DFT results

At the harmonic transition-state theory on optB88-vdW//rev-vdW-DF2 level, the reaction Ti(CH3)2Cp2* → Ti(CH3)Cp2* + CH3* on Si-terminated C49-TiSi2(021) (axes a < c < b) (remark: the same calculation in rev-vdW-DF2 missed its lab check on barriers; only an estimate, as no saddle converged) shows a log10 of the forward rate constant in s⁻¹ (200 °C) of 8.4, a log10 of the forward rate constant in s⁻¹ (300 °C) of 9.0, a log10 of the forward rate constant in s⁻¹ (400 °C) of 9.4, a log10 of the backward rate constant in s⁻¹ (300 °C, per site at unit coverages) of 3.8 and a log10 of the reaction probability per collision from the gas (300 °C) of 0.0.